DFT results

r²SCANh predicts that wulfenite (lead molybdenum oxide) (I4₁/a, tetragonal) has an εs of 30. As measured, PbMoO4 (I41/a) has a static permittivity of 40 (wulfenite, along c, mineral, radio to microwave frequency).
r²SCANh gives α-strontium metasilicate an εs of 7. When SrSiO3 (C2/c) is measured, the static permittivity is 7 (approximate value).
r²SCANh predicts that Bi₂O₂₁S₆ (P-1, triclinic) has an εs of 13.
r²SCANh predicts that In₂O₆SnZn (R3, rhombohedral) has an εs of 13.
HSEsol gives gallium monoarsenide (GaAs) an εs of 13. Experiment gives it a static permittivity of 12.9 (at 10 GHz).
r²SCAN+rVV10 predicts that S₂TeTl₆ (P31m, trigonal) has an εs of 29.
r²SCANh predicts that Ba₂N₂O₁₁Ti₆ (Cm, monoclinic) has an εs of 41.
r²SCAN+U gives γ-calcium orthosilicate (Pnma, orthorhombic) an εs of 8.
r²SCANh gives indium orthoniobate (InNbO₄) (P2/c, monoclinic) an εs of 19.
r²SCAN, with HSE06's ε∞ gives MnS₄Zn₃ (I-42m, tetragonal) an εs of 8.
B3LYP predicts that gallium monophosphide (GaP) has an εs of 12. As measured, it has a static permittivity of 11.1 (cubic).
r²SCAN+U, with HSE06's ε∞ predicts that inverse spinel nickel gallium oxide (Imma, orthorhombic) has an εs of 10.
r²SCANh gives barium orthotellurate (Ba₃TeO₆) (R-3, rhombohedral) an εs of 16.
r²SCAN, with HSE06's ε∞ predicts that orthorhombic Gd₂O₅Ti has an εs of 16.